Compound, Space group, Method, Result
MgCd2ZnSe4, I-4, r2SCAN+rVV10, "rms displacement at 298 K (Mg, c) 0.123 Å; rms displacement at 298 K (Mg, perpendicular to c) 0.125 Å; rms displacement at 298 K (Cd, c) 0.138 Å; rms displacement at 298 K (Cd, perpendicular to c) 0.135 Å; rms displacement at 298 K (Zn, c) 0.124 Å; rms displacement at 298 K (Zn, perpendicular to c) 0.126 Å"
RbHoSe2, R-3m, r2SCAN+rVV10, "rms displacement at 298 K (Rb, c) 0.113 Å; rms displacement at 298 K (Rb, perpendicular to c) 0.132 Å; rms displacement at 298 K (Ho, c) 0.098 Å; rms displacement at 298 K (Ho, perpendicular to c) 0.088 Å; rms displacement at 298 K (Se, c) 0.095 Å; rms displacement at 298 K (Se, perpendicular to c) 0.094 Å"
Ag2SiTe3, "Cmc2_1, no. 36", r2SCAN+rVV10, "rms displacement at 298 K (Ag, a) 0.196 Å; rms displacement at 298 K (Ag, b) 0.202 Å; rms displacement at 298 K (Ag, c) 0.189 Å; rms displacement at 298 K (Si, a) 0.119 Å; rms displacement at 298 K (Si, b) 0.121 Å; rms displacement at 298 K (Si, c) 0.116 Å"
BaZrN2, "P4/nmm, no. 129", r2SCAN, "rms displacement at 298 K (Ba, c) 0.092 Å; rms displacement at 298 K (Ba, perpendicular to c) 0.097 Å; rms displacement at 298 K (Zr, c) 0.065 Å; rms displacement at 298 K (Zr, perpendicular to c) 0.062 Å; rms displacement at 298 K (N, c) 0.096 Å; rms displacement at 298 K (N, perpendicular to c) 0.094 Å"
BaSrHfZrO6, P21, r2SCAN, "rms displacement at 298 K (Hf, a) 0.055 Å; rms displacement at 298 K (Hf, b) 0.055 Å; rms displacement at 298 K (Hf, c) 0.056 Å; rms displacement at 298 K (Zr, a) 0.056 Å; rms displacement at 298 K (Zr, b) 0.057 Å; rms displacement at 298 K (Zr, c) 0.057 Å"
FeTi2O5, C2/c, r2SCAN+U, "rms displacement at 298 K (Fe, a) 0.083 Å; rms displacement at 298 K (Fe, b) 0.065 Å; rms displacement at 298 K (Fe, c) 0.078 Å; rms displacement at 298 K (Ti, a) 0.066 Å; rms displacement at 298 K (Ti, b) 0.075 Å; rms displacement at 298 K (Ti, c) 0.068 Å"
beta-SrCN2, -, r2SCAN, "rms displacement at 298 K (Sr, c) 0.124 Å; rms displacement at 298 K (Sr, perpendicular to c) 0.103 Å; rms displacement at 298 K (C, c) 0.106 Å; rms displacement at 298 K (C, perpendicular to c) 0.106 Å; rms displacement at 298 K (N, c) 0.106 Å; rms displacement at 298 K (N, perpendicular to c) 0.132 Å"
Cs2AgTaS4, "Fddd, no. 70", r2SCAN+rVV10, "rms displacement at 298 K (Ta, a) 0.100 Å; rms displacement at 298 K (Ta, b) 0.133 Å; rms displacement at 298 K (Ta, c) 0.138 Å; rms displacement at 298 K (S, a) 0.133 Å; rms displacement at 298 K (S, b) 0.166 Å; rms displacement at 298 K (S, c) 0.168 Å"
Hf(P2S6)2, "I4_1/a, no. 88", r2SCAN, "rms displacement at 298 K (Hf, c) 0.082 Å; rms displacement at 298 K (Hf, perpendicular to c) 0.125 Å; rms displacement at 298 K (P, c) 0.097 Å; rms displacement at 298 K (P, perpendicular to c) 0.134 Å; rms displacement at 298 K (S, c) 0.122 Å; rms displacement at 298 K (S, perpendicular to c) 0.161 Å"
CuMg2V2O8, P21/c, r2SCAN, "rms displacement at 298 K (Cu, a) 0.091 Å; rms displacement at 298 K (Cu, b) 0.062 Å; rms displacement at 298 K (Cu, c) 0.081 Å; rms displacement at 298 K (Mg, a) 0.080 Å; rms displacement at 298 K (Mg, b) 0.082 Å; rms displacement at 298 K (Mg, c) 0.073 Å"
MnSc2Se2S2, "Cm, no. 8", r2SCAN, "rms displacement at 298 K (Se, a) 0.088 Å; rms displacement at 298 K (Se, b) 0.085 Å; rms displacement at 298 K (Se, c) 0.085 Å; rms displacement at 298 K (S, a) 0.090 Å; rms displacement at 298 K (S, b) 0.088 Å; rms displacement at 298 K (S, c) 0.085 Å"
beta-SrNH, -, r2SCAN, "rms displacement at 298 K (H, a) 0.168 Å; rms displacement at 298 K (H, b) 0.224 Å; rms displacement at 298 K (H, c) 0.147 Å"
HfS3, "P2_1/m, no. 11", r2SCAN+rVV10, "rms displacement at 298 K (Hf, a) 0.082 Å; rms displacement at 298 K (Hf, b) 0.064 Å; rms displacement at 298 K (Hf, c) 0.083 Å; rms displacement at 298 K (S, a) 0.091 Å; rms displacement at 298 K (S, b) 0.093 Å; rms displacement at 298 K (S, c) 0.098 Å"
PbBrCl, "Pnma, no. 62", r2SCAN+rVV10, "rms displacement at 298 K (Pb, a) 0.161 Å; rms displacement at 298 K (Pb, b) 0.156 Å; rms displacement at 298 K (Pb, c) 0.151 Å; rms displacement at 298 K (Br, a) 0.129 Å; rms displacement at 298 K (Br, b) 0.141 Å; rms displacement at 298 K (Br, c) 0.129 Å"
Sr2DySbO6, P21/c, r2SCAN, "rms displacement at 298 K (Sr, a) 0.084 Å; rms displacement at 298 K (Sr, b) 0.087 Å; rms displacement at 298 K (Sr, c) 0.085 Å; rms displacement at 298 K (Dy, a) 0.060 Å; rms displacement at 298 K (Dy, b) 0.060 Å; rms displacement at 298 K (Dy, c) 0.061 Å"
MgIn2GeN4, "I-42m, no. 121", r2SCAN, "rms displacement at 298 K (Mg, c) 0.078 Å; rms displacement at 298 K (Mg, perpendicular to c) 0.074 Å; rms displacement at 298 K (In, c) 0.071 Å; rms displacement at 298 K (In, perpendicular to c) 0.067 Å; rms displacement at 298 K (Ge, c) 0.060 Å; rms displacement at 298 K (Ge, perpendicular to c) 0.060 Å"
K3ScP2, Ibam, r2SCAN+rVV10, "rms displacement at 298 K (K, a) 0.177 Å; rms displacement at 298 K (K, b) 0.177 Å; rms displacement at 298 K (K, c) 0.178 Å; rms displacement at 298 K (Sc, a) 0.111 Å; rms displacement at 298 K (Sc, b) 0.111 Å; rms displacement at 298 K (Sc, c) 0.098 Å"
GaCrSbO6, "P4_2nm, no. 102", r2SCAN+U, "rms displacement at 298 K (O, c) 0.062 Å; rms displacement at 298 K (O, perpendicular to c) 0.072 Å"
Mg2HgCdSe4, I-42m, r2SCAN+rVV10, "rms displacement at 298 K (Se, c) 0.125 Å; rms displacement at 298 K (Se, perpendicular to c) 0.126 Å"
GdPS4, "I4_1/acd, no. 142", r2SCAN, "rms displacement at 298 K (Gd, c) 0.092 Å; rms displacement at 298 K (Gd, perpendicular to c) 0.102 Å; rms displacement at 298 K (P, c) 0.086 Å; rms displacement at 298 K (P, perpendicular to c) 0.097 Å; rms displacement at 298 K (S, c) 0.108 Å; rms displacement at 298 K (S, perpendicular to c) 0.114 Å"
ThB2O5, "C2/c, no. 15", r2SCAN, "rms displacement at 298 K (O, a) 0.102 Å; rms displacement at 298 K (O, b) 0.125 Å; rms displacement at 298 K (O, c) 0.116 Å"
LiAl2(OH)6Cl, "P6_3/mcm, no. 193", r2SCAN+rVV10, "rms displacement at 298 K (H, c) 0.136 Å; rms displacement at 298 K (H, perpendicular to c) 0.180 Å; rms displacement at 298 K (Cl, c) 0.114 Å; rms displacement at 298 K (Cl, perpendicular to c) 0.173 Å"
SrMgSn, "Pnma, no. 62", r2SCAN, "rms displacement at 298 K (Sr, a) 0.104 Å; rms displacement at 298 K (Sr, b) 0.106 Å; rms displacement at 298 K (Sr, c) 0.112 Å; rms displacement at 298 K (Mg, a) 0.120 Å; rms displacement at 298 K (Mg, b) 0.107 Å; rms displacement at 298 K (Mg, c) 0.110 Å"
BiZnO3, R3, r2SCAN, "rms displacement at 298 K (Bi, c) 0.088 Å; rms displacement at 298 K (Bi, perpendicular to c) 0.081 Å; rms displacement at 298 K (Zn, c) 0.100 Å; rms displacement at 298 K (Zn, perpendicular to c) 0.092 Å; rms displacement at 298 K (O, c) 0.106 Å; rms displacement at 298 K (O, perpendicular to c) 0.095 Å"
BaLaAgSe2S, Cmcm, r2SCAN+rVV10, "rms displacement at 298 K (La, a) 0.080 Å; rms displacement at 298 K (La, b) 0.102 Å; rms displacement at 298 K (La, c) 0.083 Å; rms displacement at 298 K (Se, a) 0.097 Å; rms displacement at 298 K (Se, b) 0.098 Å; rms displacement at 298 K (Se, c) 0.105 Å"
Rh2Te2IBr, "Cm, no. 8", r2SCAN+rVV10, "rms displacement at 298 K (Rh, a) 0.100 Å; rms displacement at 298 K (Rh, b) 0.082 Å; rms displacement at 298 K (Rh, c) 0.081 Å; rms displacement at 298 K (Te, a) 0.098 Å; rms displacement at 298 K (Te, b) 0.088 Å; rms displacement at 298 K (Te, c) 0.092 Å"
Bi2Mo3O12, "P2_1/c, no. 14", r2SCAN, "rms displacement at 298 K (Bi, a) 0.091 Å; rms displacement at 298 K (Bi, b) 0.098 Å; rms displacement at 298 K (Bi, c) 0.086 Å; rms displacement at 298 K (Mo, a) 0.086 Å; rms displacement at 298 K (Mo, b) 0.077 Å; rms displacement at 298 K (Mo, c) 0.100 Å"
Er2SiO4S, "Cmce, no. 64", r2SCAN, "rms displacement at 298 K (Er, a) 0.070 Å; rms displacement at 298 K (Er, b) 0.069 Å; rms displacement at 298 K (Er, c) 0.062 Å; rms displacement at 298 K (Si, a) 0.061 Å; rms displacement at 298 K (Si, b) 0.058 Å; rms displacement at 298 K (Si, c) 0.060 Å"
Ca2(O2)Br3, "C2/m, no. 12", r2SCAN+rVV10, "rms displacement at 298 K (Br, a) 0.131 Å; rms displacement at 298 K (Br, b) 0.130 Å; rms displacement at 298 K (Br, c) 0.139 Å"
Ca2Al2O5, "Fmmm, no. 69", r2SCAN, "rms displacement at 298 K (O, a) 0.075 Å; rms displacement at 298 K (O, b) 0.080 Å; rms displacement at 298 K (O, c) 0.074 Å"
SrLaZnRuO6, "Pc, no. 7", r2SCAN, "rms displacement at 298 K (Zn, a) 0.077 Å; rms displacement at 298 K (Zn, b) 0.076 Å; rms displacement at 298 K (Zn, c) 0.079 Å; rms displacement at 298 K (Ru, a) 0.059 Å; rms displacement at 298 K (Ru, b) 0.059 Å; rms displacement at 298 K (Ru, c) 0.062 Å"
Na6Mg(SO4)4, "P2_1/c, no. 14", r2SCAN, "rms displacement at 298 K (S, a) 0.095 Å; rms displacement at 298 K (S, b) 0.086 Å; rms displacement at 298 K (S, c) 0.097 Å; rms displacement at 298 K (O, a) 0.125 Å; rms displacement at 298 K (O, b) 0.120 Å; rms displacement at 298 K (O, c) 0.128 Å"